hydroxylated anatase TiO$_{2}$ (001) facet with 4.7 singly coordinated OH groups per nm², C atom (bonded to 3 H and In; one of 3 alike) of intact adsorbed InMe3, adsorbed at an areal density of 0.78/nm²
functional: r2SCAN ΔSCF on r2SCAN+rVV10 geometries
remark: not checked against measurements; the real surface's full reconstruction is left out
C 1s XPS chemical shift vs. gas-phase In(CH3)3 (C bonded to 3 H and In): -0.85 eV
initial-state contribution to the C 1s core-level binding-energy shift relative to C bonded to 3 H and In in gaseous InMe3: 0.18 eV
final-state (screening) part of the C 1s shift relative to C bonded to 3 H and In in gaseous InMe3: -1.03 eV